According to r2SCAN+rVV10, TaNi (space group Pmma, #51) has a volume of 13.9 Å³/atom. According to DFT-r2SCAN, Ni2B (dinickel boride) (space group I4/mcm, #140) has a density of states within about 0.4 eV of the Fermi level of 0.617 states/eV per atom.